Y3MoRu4 (P4/mmm) / TM / mean density of states in a window of roughly ±0.2 eV centred on EF: 0.573 states/eV per atom
L12 Pt3Al, -0.75% [111] uniaxial strain / r²SCAN / mean density of states in a window of roughly ±0.2 eV centred on EF: 0.647 states/eV per atom / mean carrier speed at the Fermi energy: 4.029 10⁵ m/s / strain energy Es: 0.820 meV atom⁻¹ / σ_uniaxial (tensile > 0): -2.406 GPa
niobium gallium carbide MAX phase, (10-10) biaxial strain, ε∥ = +2.4%, ε⊥ = 0 / r²SCAN+D3(BJ)-ATM / mean density of states in a window of roughly ±0.2 eV centred on EF: 0.438 states/eV per atom / strain energy Es: 22.23 meV atom⁻¹ / average in-plane normal stress (+ tensile, − compressive): 9.715 GPa
YRhC2 (Amm2) / SCAN / mean density of states in a window of roughly ±0.2 eV centred on EF: 0.179 states/eV per atom
Pt2Mo-type VNi2 (Immm) / vdW-DF3-opt2 / mean density of states in a window of roughly ±0.2 eV centred on EF: 0.864 states/eV per atom / mean carrier speed at the Fermi energy: 3.499 10⁵ m/s
L12 MnNi3 / LDA (VWN) / mean density of states in a window of roughly ±0.2 eV centred on EF: 1.287 states/eV per atom / mean carrier speed at the Fermi energy: 2.177 10⁵ m/s / spin polarization near EF: 15.66 % / maximum site-projected spin moment: 2.962 Bohr magnetons; vs experiment: ordered moment 3.15 μB (for Mn, atomically ordered alloy, approximate value)
A15 V3Si (Pm-3n) / PBEsol+SOC / mean density of states in a window of roughly ±0.2 eV centred on EF: 1.556 states/eV per atom
MoPtNi2 (I-4m2) / WC / mean density of states in a window of roughly ±0.2 eV centred on EF: 0.791 states/eV per atom / mean carrier speed at the Fermi energy: 3.039 10⁵ m/s
Mn2RhB2 (Cmmm) / GGA-PBEsol / mean density of states in a window of roughly ±0.2 eV centred on EF: 0.787 states/eV per atom / spin polarization near EF: 23.31 % / maximum site-projected spin moment: 1.723 Bohr magnetons
Sc3Al4Ge2 (P-62m), on the lattice of Y3Al4Ge2 / HSE06 / mean density of states in a window of roughly ±0.2 eV centred on EF: 0.489 states/eV per atom
Ta2Si (P-3m1), -3% biaxial strain in the (10-10) plane / r²SCAN+rVV10 / mean density of states in a window of roughly ±0.2 eV centred on EF: 0.360 states/eV per atom / mean carrier speed at the Fermi energy: 5.424 10⁵ m/s / strain energy Es: 16.19 meV atom⁻¹ / average in-plane normal stress (+ tensile, − compressive): -5.462 GPa
PbGe2Si2 (R3m), on the lattice of SnGe2Si2 / GGA-PBEsol / mean density of states in a window of roughly ±0.2 eV centred on EF: 0.086 states/eV per atom